Calculated properties

| compound | space group | theory | remark | result |
|---|---|---|---|---|
| MgIrIn2 | Cmcm | Meep, on r2SCAN | - | wire grid polarizer contrast ratio at 193 nm 14.1 dB; 193 nm transmittance as a wire-grid polarizer 28 % |
| Zn2In2O5 | R3m | r²SCAN | - | ρ_calc 6.30 g/cm3; decomposition energy ΔEd (compound minus competing phases) 94 meV per atom; cohesive energy Ec 4.10 eV per atom |
| strontium orthoborate | R-3c | HSE06 | - | theoretical bandgap energy 6.29 eV |
| Sr2Pd4Tl3 | Cmce | r²SCAN | - | bulk resistivity at room temperature 43.2 μΩ-cm |
| NbMoSe4 | P-6m2 | r²SCAN | - | lowest principal plasma energy 0.85 eV; ωp,mid/ωp,max (principal values) 1; flat-surface solar absorptance 64 %; daylight transmittance at a film thickness of 10 nm 35 %; localised surface plasmon Q factor (−ε1/ε2) for 633 nm light 0.00; reflectance at 633 nm 36 % |
| Sm2NiPtO6 | P2_1/c | r2SCAN+U | 4f moments left out; the magnetic order is undecided | largest local moment 1.66 μB; magnetisation μ0M 0.00 T; lowest energy among non-FM spin configurations, referenced to FM 0.0 meV per magnetic atom |
| Ca2Ga2S5 | Pbca | r²SCAN | - | cell volume per atom 21.9 Å³ per atom |
| Ti3Bi | Cmcm | r²SCAN | - | magnetic moment per atom 0.00 μ_B/atom |
| Cu3O2(BO3) | P21/c | r2SCAN+U | - | compression modulus 79 GPa |
| HfTaRe2 | Fm-3m | r²SCAN | - | heat of formation -0.44 eV per atom |
| Ti5VC6 | C2/m | r²SCAN | - | compression modulus 273 GPa |
| LiMnTiO4 | C2/c | r²SCAN | - | magnetic moment per atom 0.00 μ_B/atom |